Simulation summary

Q: What does r2SCAN+U give for rhombohedral Na$_2$FeTeO$_6$ (space group R3)?
A: The calculated least direct gap is 0.58 eV and the calculated band gap with spin-orbit coupling is 0.46 eV.

Q: What does r2SCAN+rVV10 shifted to the HSE06 gap give for Rb2TlBi (space group P21/m)?
A: The refractive index at 589 nm (at 41° from c) is 1.76, the refractive index at 589 nm (at 21° from a) is 3.34 and the refractive index at 589 nm (along b) is 3.93.

Q: What does r2SCAN give for hexagonal Sc$_3$FeAl$_3$Si$_2$ (space group P-62m)?
A: The mean Bader basin volume (Sc) is 11.3 Å³, the mean Bader basin volume (Fe) is 27.3 Å³, the mean Bader basin volume (Al) is 10.5 Å³ and the mean Bader basin volume (Si) is 28.6 Å³.

Q: What does r2SCAN give for trigonal Y$_3$ZnGa$_2$ (space group P-3m1)?
A: The mean Bader basin volume (Y) is 17.3 Å³, the mean Bader basin volume (Zn) is 25.4 Å³ and the mean Bader basin volume (Ga) is 29.1 Å³.